First-principles data

a-Ge40S40Si20 | r²SCAN+D3 (remark: a learned potential made the glass) | formation energy: -0.169 eV/atom